{"formula": "Sb2OTe2", "sg": "C2/m", "xc": "SevenNet-l3i5+D3(BJ) (machine-learned potential)", "lowest zone-center optical phonon frequency (negative if imaginary) [cm-1]": -27.25}
{"formula": "tetragonal tungsten(VI) oxide", "sg": "P4/ncc, tetragonal", "case": "(100) surface, t_film = 13.4 Å", "xc": "HSE06", "CBM depth below vacuum [eV]": 7.56, "lab value": "WO3 (P21/c): electron affinity 6.4 eV"}
{"formula": "Au3CuSn4", "sg": "P-3m1, trigonal", "case": "In_Sn center (next to 3 Au and 3 Cu), 1 of 16 replaced", "xc": "PBE", "substitution energy E_sub [eV]": -0.03}
{"formula": "Hf3C2N", "sg": "C2/m, monoclinic", "xc": "PBE", "N(E) within ~0.4 eV of EF [states/eV per atom]": 0.187}
{"formula": "Mo3Al2C", "sg": "P4132", "case": "Si substituting for C, 1 in 4", "xc": "PBEsol", "substitution energy E_sub [eV]": 1.20}
{"formula": "rutile GeO2", "sg": "P42/mnm", "case": "(100) surface, 15.6 Å film", "xc": "PBE", "VBM depth below vacuum [eV]": 8.22}
{"formula": "Zn3SeTe2", "sg": "I-4m2, tetragonal", "case": "neutral V_Te center, 30-site supercell, all Δμ = 0 relative to the elemental phases", "xc": "LDA", "remark": "doubtful: it includes the strain energy of another functional's geometry", "formation enthalpy [eV]": 3.26}
{"formula": "GeHfO4", "sg": "P21/m", "case": "(010) surface, 5.8 Å film", "xc": "PBE", "CBM depth below vacuum [eV]": 2.96}
{"formula": "GeBi2Se2Te2", "sg": "R3m, rhombohedral", "case": "nanosheet, 1 monolayer", "xc": "rev-vdW-DF2", "cleaving energy [J/m²]": 0.36}
{"formula": "beta-silicon nitride", "xc": "PBE+D3(BJ)", "calculated widest band gap in the vicinity of the Fermi level [eV]": 4.062, "calculated energy gap between occupied and unoccupied states [eV]": 4.062, "lab value": "Si3N4 (amorphous): band gap 5.0 eV (stoichiometric)"}
{"formula": "TaMo", "sg": "Pm-3m", "xc": "PBE", "remark": "doubtful", "N(E) within ~0.4 eV of EF [states/eV per atom]": 0.664}
{"formula": "c-silicon", "case": "(111) surface, 12.6-Å-thick slab passivated with hydrogen", "xc": "HSE06", "VBM depth below vacuum [eV]": 5.17}
{"formula": "ordered Hf0.5Ti0.5O2", "sg": "Pc, monoclinic", "xc": "PBE", "atomic volume [Å³ per atom]": 11.0}
{"formula": "CaFeSi2O6", "sg": "C2/c, monoclinic", "case": "N_O center (site 1 of 3), doped with 4.17% nitrogen", "xc": "PBEsol", "total spin moment per cell [Bohr magnetons]": 17, "largest single-site spin moment (m_max) [Bohr magnetons]": 3.723}
{"formula": "rock-salt lead(II) selenide", "sg": "Fm-3m, cubic", "case": "(110) surface, t_film = 11.0 Å", "xc": "r²SCAN+rVV10", "specific surface energy [J/m²]": 0.63}
{"formula": "ordered MoS1.5Se0.5", "sg": "Pm, monoclinic", "case": "neutral V_Se center, 36-site supercell, all Δμ = 0 relative to the elemental phases", "xc": "PET-OMAD-S+D3(BJ) (machine-learned potential)", "formation enthalpy [eV]": 2.76}